monoclinic HfO2 (space group No. 14), O vacancy defect adjacent to a Mg dopant on a Hf site (VO–MgHf), charge -1, spin 1/2, on the O site with 3 Hf at a mean 2.08 Å, about C1 symmetry, nucleus: Hf with 6 O at 2.04 to 2.23 Å, 3.39 Å from the atom with the most spin; HSE06 (remark: hardly checked against measurements for such a metal; the orbital term is left out, and may be large; the isotropic part lacks core polarization); principal component of A(¹⁷⁷Hf) with the smallest absolute value: 109 MHz; ¹⁷⁷Hf principal hyperfine coupling constant (middle by magnitude): 115 MHz; ¹⁷⁷Hf A-tensor eigenvalue of largest magnitude: 144 MHz